First-principles data

- Cu(111) (clean surface), ordered monolayer of the amine C4H11N (R-NH2 → RNH2*, R = butyl): optB88-vdW on rev-vdW-DF2 geometries (remark: this kind of calculation missed its lab check; at one density or more, not every molecule is bonded to the surface) SAM packing density with the lowest energy per adsorbate (3.64 vs 4.55 vs 5.21) 3.64 molecules/nm²